First-principles data

Compound & Space group & Case & Theory & Remark & A_iso(¹¹⁵In) [MHz] & Anisotropic ¹¹⁵In hyperfine interaction constant b (A∥ = a + 2b) [MHz] \\
\hline
bixbyite In₂O₃ & - & scandium atom occupying an indium lattice site, charge +1, spin 1/2, on the In site with 6 O at a mean 2.19 Å, about C1 symmetry, nucleus: In with 5 O at 2.08 to 2.19 Å, 2.52 Å from the atom with the most spin & HSE06 & the isotropic part lacks core polarization & -251 & -3.57 \\
InGaZnO₄ & P2/m & zinc-on-gallium antisite, Ga and Zn ordered in rows, charge +1, spin 1, about Cs symmetry, nucleus: In with 6 O at 2.16 to 2.23 Å, 4.68 Å from the atom with the most spin & HSE06 & the isotropic part lacks core polarization & -10.8 & 0.23 \\
InP & - & indium vacancy, charge 0, spin 1/2, about Cs symmetry, nucleus: In with 3 P at 2.59 to 2.60 Å, with the most spin & HSE06 & a lower, rearranged state exists; the state is in doubt; the isotropic part lacks core polarization & 3818 & 90.3 \\